## exchange reaction ReCl<sub>5</sub>(g) + BH<sub>3</sub>(g) → ReHCl<sub>4</sub>(g) + BH<sub>2</sub>Cl(g)
transition-state theory with Eckart tunneling on ωB97M-V//ωB97X-D3(BJ) (ωB97X-V for some structures) results
remark: not checked against measurements; overstated, as the saddle lies below the reactants; strong spin-orbit coupling is left out
log10 of the per-collision reaction probability at 100 °C in the high-pressure limit: -2.3
log10 of the per-collision reaction probability at 200 °C in the high-pressure limit: -2.4
log10 of the per-collision reaction probability at 300 °C in the high-pressure limit: -2.5
log10 of the per-collision reaction probability at 400 °C in the high-pressure limit: -2.5

## gas-phase proton-transfer reaction BF<sub>2</sub>CH<sub>3</sub> + HF → BF<sub>3</sub> + CH<sub>4</sub>
transition-state theory with Eckart tunneling on ωB97M-V//ωB97X-D3(BJ) results
remark: this method missed its lab check on rates
log10 of the per-collision reaction probability at 100 °C in the high-pressure limit: -19.0
log10 of the per-collision reaction probability at 200 °C in the high-pressure limit: -16.1
log10 of the per-collision reaction probability at 300 °C in the high-pressure limit: -14.2
log10 of the per-collision reaction probability at 400 °C in the high-pressure limit: -12.8

## gas-phase abstraction from RuH<sub>2</sub>(PF<sub>3</sub>)<sub>4</sub> by CH<sub>3</sub> to form RuH(PF<sub>3</sub>)<sub>4</sub> and CH<sub>4</sub>
transition-state theory with Eckart tunneling on ωB97M-V//ωB97X-D3(BJ) results
remark: not checked against measurements; overstated, as the saddle lies below the reactants
log10 of the per-collision reaction probability at 100 °C in the high-pressure limit: -4.0
log10 of the per-collision reaction probability at 200 °C in the high-pressure limit: -4.0
log10 of the per-collision reaction probability at 300 °C in the high-pressure limit: -3.9
log10 of the per-collision reaction probability at 400 °C in the high-pressure limit: -3.9

## gas-phase reaction CoCp(CO)2 + SiH(OSiH3)3 → CoH(CO)2 + Si(OSiH3)3(cyclo[CHCHCHCHCH]), second reactant: a molecular model of a hydride; surface modeled: silica
transition-state theory with Eckart tunneling on ωB97M-V//ωB97X-D3(BJ) results
remark: not checked against measurements; needs a change of spin, so may be far slower; another path, which needs no crossing of spins, may set the rate
log_10 P<sub>r</sub> (reaction probability per collision, triplet path, HPL, 100 °C): -23.8
log_10 P<sub>r</sub> (reaction probability per collision, triplet path, HPL, 200 °C): -20.0
log_10 P<sub>r</sub> (reaction probability per collision, triplet path, HPL, 300 °C): -17.5
log_10 P<sub>r</sub> (reaction probability per collision, triplet path, HPL, 400 °C): -15.8